Computed values

Calculations on Zn6SeTe3S2 [C2] with GGA-PBEsol yield a ⟨d⟩ from the Zn site to its 6 NNs of 2.710 Å.
With r2SCAN+D3(BJ), we obtain for PbZnBr2I2 [C2/m] a ⟨d⟩ from the Zn site to its 6 NNs of 2.800 Å.